Computed values

Within HSE06 on r2SCAN geometries, an O atom (bonded to 1 In and 2 Ga; 2.83 Å from the defect) at an O vacancy holding one H (charge +1; as H on metal; the missing O was bonded to 1 In and 3 Ga; nearest metals Ga at 1.8 Å, In at 2.0 Å, Ga at 2.5 Å, Ga at 2.7 Å and Ga at 3.0 Å) in amorphous In-Ga-O with In:Ga = 1:1 (remark: such values missed their lab check; a learned potential made the glass) is found to have a ¹⁷O NMR quadrupolar coupling parameter C_Q of 3.04 MHz.

Within r2SCAN on r2SCAN+rVV10 geometries, hydroxylated w-ZnO(0001) with a bridging OH coverage of 5.6 nm⁻² (remark: the slab has an unscreened polarization field) is found to have an optical dielectric constant ε∞ at the center of a thin slab, perpendicular to the surface of 4.6.

the gas-phase dissociation AlF3(NHMe2) → AlF2(NHMe2) + F was studied in r2SCAN-D4//ωB97X-D3(BJ) (remark: not checked against measurements), where its dissociation energy at 0 K equals 7.04 eV.

An O atom (bonded to 2 In and 2 Zn; 3.01 Å from the defect) at an O vacancy (charge 0; the missing O was bonded to 2 In and 1 Ga; nearest metals Ga at 1.6 Å, In at 1.8 Å, In at 1.9 Å, In at 3.1 Å and Ga at 3.3 Å) in a-InGaZnO (In:Ga:Zn = 4:2:3) was studied in HSE06 on r2SCAN geometries (remark: such values missed their lab check; a learned potential made the glass), where its ¹⁷O NMR quadrupolar coupling parameter C_Q equals -3.51 MHz.

Within rev-vdW-DF2, the reaction Ni(cyclo[C(CHCH3)CHCHCHCH])* → Ni* + cyclo[C(CHCH3)CHCHCHCH]* on Ni/Si-terminated NiSi(111) (remark: this method puts whole depositions too far uphill) is found to have a reaction energy for separately adsorbed reactants and products of 0.47 eV.

A substitutional Cd impurity at the Al site in alpha-Al2O3 (defects of charge -1, no scattering by free electrons or holes, mean over crystal directions) was studied in r2SCAN + T-matrix and Boltzmann transport (remark: this method missed its lab check on dopants that give free carriers; the defect's scattering is probably a little low; may not be converged in the phonon mesh), where its defect density threshold for 10% suppression of κph at T = 300 K equals 1.8e+19 cm^-3 and its defect density threshold for 50% suppression of κph at T = 300 K equals 3.5e+20 cm^-3.

Within optB88-vdW//rev-vdW-DF2, the reaction Al(CH3CH(CH2)CH3)2(Cp)* → Al(CH3CH(CH2)CH3)2* + (Cp)* on Al-terminated Al3Ta(110) (remark: the same calculation in rev-vdW-DF2 missed its lab check; the barrier may be too low, as DFT didn't follow the whole path) is found to have a reaction barrier measured from the adsorbed reactant of 0.15 eV and an ETS − E(gas-phase reactant) of -0.99 eV.

Within PBE0-D3(BJ)//ωB97X-D3(BJ), the metathesis reaction SiCl4 + AlI3 → SiCl3I + AlClI2 in the gas phase (remark: not checked against measurements) is found to have an enthalpy of reaction at 298 K of 10.1 kJ mol⁻¹.

Within r2SCAN+rVV10, HF adsorbate on a clean TaC(100) substrate (coverage 0.78 per nm², reacted: split into F (on Ta) and H (on Ta), 1 F-H bond opened) (remark: this method missed its lab check; other products may be lower) is found to have a reactive adsorption energy from the gas (negative if exothermic) of -1.87 eV.

Within DFT (r2SCAN), a Ga atom (bonded to 4 O at 1.81 to 1.91 Å) in a-InGaZnO4 (low density, 4.75 g/cc) (melt-quench model no. 3, without defects) (remark: such values missed their lab check; a learned potential made the glass) is found to have a ⁷¹Ga quadrupole coupling C_Q (eQV_zz/h) of 23.8 MHz and an EFG tensor asymmetry of 0.47.

one adsorbed Rh atom at an A-type step (square microfacet) of Rh(111) with an alternating Rh–Sn step edge was studied in transition-state theory on r2SCAN+rVV10 with PBEsol's prefactor (remark: this method missed its lab check on barriers; the slab's magnetism may be an artefact; the added element's arrangement is assumed), where its terrace diffusion hop rate per path at 25 °C equals 4.7e+10 s⁻¹.

the oxidative attack of H2O2 on the Ge–Si bond of the GeH3–SiH3 cluster model of SiGe in water (microsolvated by 3 additional waters, etchant at 1 mol L⁻¹, alternative to the lowest-energy path found, oxidation in a single step) was studied in DLPNO-CCSD(T)/CBS//B3LYP-D4 plus ωB97M-V/SMD solvation (remark: this method missed its lab check; ωB97M-V's barriers for Ge and SiGe are far above those from measured etch rates), where its largest free energy barrier at 25 °C measured from the reactants or any preceding minimum equals 141.4 kJ mol⁻¹.

The reaction Hf(NMe2)4 → HfC8H24N4(H)* (in which the surface's O-H bond parts, with what it took from the surface in brackets; Hf(NMe2)4 = tetrakis(dimethylamido)hafnium) at a full inhibitor layer of trimethoxy(propyl)silane (bound by Si(nPr)(OMe)3 + H* → SiC5H13O2* + CH4O; 2.5 per nm²) on a-HfO2 with an OH site density of 6.7 sites/nm² (supercell area of 1.19 nm²) was studied in r2SCAN+rVV10 (remark: not checked against measurements; one patch of a glass that a learned potential made), where its final-state energy with products adsorbed, relative to reactants at infinite separation equals -0.09 eV.

the gas-phase dissociative ionization e⁻ + SiMe2F(NHSiMe3) → SiMe2(NHSiMe3) + F⁺ + 2 e⁻ was studied in PBE0-D3(BJ)//ωB97X-D3(BJ) (remark: not checked against measurements), where its thermochemical threshold Eth(0 K) equals 24.11 eV.

the gas-phase reaction AlMe2Et → AlMe2 + Et was studied in ωB97M-V//PBE0-D3(BJ) (remark: not checked against measurements), where its DH_298 (bond dissociation enthalpy) equals 330.5 kJ mol⁻¹, its ΔG (298 K, 1 bar) equals 282 kJ mol⁻¹, its ΔG (500 K, 1 bar) equals 248 kJ mol⁻¹ and its ΔG (700 K, 1 bar) equals 214 kJ mol⁻¹.

Within rev-vdW-DF2//r2SCAN+rVV10, the reaction Al(CH3)3(g) + NH2* → NH(Al(CH3)2)* + CH4(g) (exchange with a surface group; the two bonds swap partners) at a surface Ga atom on otherwise unpassivated GaN(10-10) surface (neighbouring N site occupied by H, cell area 1.32 nm²) (remark: not checked against measurements) is found to have a ΔE‡ (from the adsorbed state) of 1.71 eV, an ETS − E(separated reactants) of -0.35 eV and a reverse barrier from the adsorbed products of 1.41 eV.

Within ωB97M-V without VV10//ωB97X-D3(BJ), gaseous Cu(dmap) (name: (1-dimethylamino-2-propoxo)copper) is found to have a magnitude of the dipole moment of 5.36 D.

Within HSE06 on r2SCAN geometries, an H atom (of a hydroxyl; nearest O at 0.970 and 2.32 Å; its O has Ga at 1.90 Å (which has 4 O), Ga at 2.15 Å (5 O)) at interstitial H (charge +1; as a hydroxyl; nearest metals Ga at 2.4 Å, Ga at 2.6 Å, Ga at 2.6 Å, Ga at 3.1 Å and Ga at 3.4 Å) in amorphous Ga2O3 (remark: such values missed their lab check, which had only other elements; a learned potential made the glass; includes a lasting rearrangement of the glass) is found to have a ²H quadrupole coupling constant C_Q of 0.288 MHz and an EFG tensor asymmetry of 0.07.

the gas-phase dissociative electron attachment e⁻ + AsHEt → AsH⁻ + C2H5 was studied in PBE0-D3(BJ)//ωB97X-D3(BJ) (remark: not checked against measurements), where its thermochemical threshold Eth(0 K) equals 1.34 eV.

Within HSE06 on r2SCAN+rVV10 geometries, a free-standing (110) slab of monoclinic (P21/c) ZrO2 with 8 cation layers (relaxed in-plane lattice parameters, as-cut surface areas, clean surfaces) (remark: not checked against measurements; the k-mesh can miss a band edge) is found to have an electron affinity from the bulk CBM, averaged over both surfaces of 1.60 eV.

Within RPBE//rev-vdW-DF2, the reaction Al(N(CH3)2)3* + CuI* → Al(N(CH3)2)3I* + Cu* on Al-terminated θ-CuAl2(001) (remark: the saddle is only one stage's, and another may be higher; DFT didn't follow the whole path) is found to have an energy barrier measured from the isolated adsorbed reactants of 1.43 eV.

Within TASK on r2SCAN+rVV10 geometries, a polar Pca2_1 Hf0.5Zr0.5O2(001) slab between the Ti faces of two TiN(111) electrodes shorted together (8 cation planes thick, ordered alloy, rock-salt TiN strained to fit the film, abrupt single-domain model, polarization counted from cubic fluorite, with 1/6 O added for each outermost cation at its top interface) (remark: not checked against measurements; sensitive to spin; such voltages were far off in lab checks, mostly with the wrong sign) is found to have a built-in voltage (ΦBn,top − ΦBn,bottom)/q at D = 0 of 0.15 V.

Within DFT (PBEsol), rock-salt MgO with 1 Be for Mg in 16 formula units ((111) film clamped to the lattice of TiN, space group Cm) (remark: not checked against measurements) is found to have a softest optical mode frequency at Γ (32 atoms per cell, LO-TO splitting not included) of 193 cm-1 and a highest Γ-point optical phonon frequency (32-atom cell, without LO-TO splitting) of 688 cm-1.

one adsorbed Cu atom at an A-type step (square microfacet) of Cu(111) with an alternating Cu–Ta step edge was studied in transition-state theory on r2SCAN+rVV10 (remark: this method missed its lab check on barriers; the added element's arrangement is assumed; the prefactor is assumed, and may be tenfold off), where its per-path rate constant for interlayer exchange down the step at 25 °C equals 7e+10 s⁻¹.

a free-standing (100) film of 6 cation layers cut from polar orthorhombic (Pca21) ZrO2 (polar axis c, 1×2 cell, bare, doped with 1 La for Zr and 1 interstitial H per 51 Å² cell, dopants in the middle layers) was studied in LDA on r2SCAN+rVV10 geometries (remark: not checked against measurements), where its energy to dissolve hexagonal La2O3 along with H2O in the host and precipitate monoclinic ZrO2 equals 0.215 eV per La and its size of the change in the vacuum-level discontinuity caused by doping equals 0.14 eV.

the CHOH* → CH* + OH* reaction on silicon-terminated PtSi(011) (axes b < a < c) was studied in harmonic transition-state theory on optB88-vdW//rev-vdW-DF2 (remark: the same calculation in rev-vdW-DF2 missed its lab check on barriers; the surface itself rearranges), where its lg(k_rev/s⁻¹) at 300 °C, site-normalised, unit coverages equals -3.6.

Within RPBE, H interstitial migration in fcc Ir (path: the lowest for long-range travel) (remark: the same calculation in PBEsol missed its lab check) is found to have a ΔP_min, lowest principal value of the transition-state elastic dipole tensor less the orientational average of the ground-state one (P > 0 for expansion) of -0.8 eV, an intermediate principal value of the saddle-point elastic dipole tensor relative to the orientation-averaged ground state (positive = expansive) of 4.3 eV and a maximum eigenvalue of the elastic dipole difference P_saddle − ⟨Pgs⟩, with ⟨ ⟩ the average over orientations (positive = expansive) of 4.3 eV.

the nonpolar orthorhombic Pbcn polymorph of HfO2 in which Y occupies 3.12% and Sc occupies 3.12% of the metal sites while vacancies on 1.56% of the O sites maintain electroneutrality (stress-free, Hf30YScO63 SQS supercell, one configuration) was studied in r2SCAN+rVV10 (remark: not checked against measurements), where its computed VBM–CBM gap (counting any defect levels) equals 4.24 eV.

Within HSE06 on r2SCAN+rVV10 geometries, the monoclinic polymorph of Hf0.5Zr0.5O2 (space group P21/c) (epitaxially strained to the (001) plane of the polar phase at -2% biaxial strain, in its own lowest-energy orientation, single Hf16Zr16O64 SQS) (remark: not checked against measurements) is found to have a highest occupied electronic level measured from that of the polar Pca2_1 film, with energies lined up at the anions of -0.10 eV and a conduction band minimum relative to that of the polar Pca21 film (aligned at the anions) of -0.33 eV.

Within DFT (r2SCAN), the 24 Zn atoms in a-InGaZnO (In:Ga:Zn = 3:1:2) (melt-quench model no. 2, without defects) (remark: not checked against measurements; a learned potential made the glass) is found to have an initial-state Zn 1s core-level shift (CLS) from the mean binding energy of all Zn sites, averaged over the 20 with 4 O nearest neighbours of 0.01 eV and an initial-state Zn 1s core-level shift (CLS) from the mean binding energy of all Zn sites, averaged over the 4 with 5 O nearest neighbours of -0.06 eV.

the gas-phase reaction GaH2(OtBu) → GaH2 + OtBu was studied in ωB97M-V//PBE0-D3(BJ) (remark: not checked against measurements), where its DH_298 (bond dissociation enthalpy) equals 393.6 kJ mol⁻¹, its ΔG (298 K, 1 bar) equals 343 kJ mol⁻¹, its ΔG (500 K, 1 bar) equals 309 kJ mol⁻¹ and its ΔG (700 K, 1 bar) equals 274 kJ mol⁻¹.

Within ωB97M-V/C-PCM//B3LYP-D4, OH⁻ attack on a Ti(OH)3-OTi(OH)3 cluster representing TiO2 with Ti–O bond rupture in aqueous medium (3 extra explicit H2O, [etchant] = 1 M, hydrolysis pathway) (remark: this method missed its lab check; includes the metal's uptake of water; the metal may hold too few waters; forms with a further bridge, which can be much lower, were left out) is found to have a G(reactant complex) − G(separated reactants) at 25 °C of -50.6 kJ mol⁻¹, a G(TS) − ΣG(isolated reactants) for Ti–O bond cleavage at 25 °C of -16.6 kJ mol⁻¹ and a Gibbs free energy of the product complex relative to the separated reactants at 25 °C of -27.1 kJ mol⁻¹.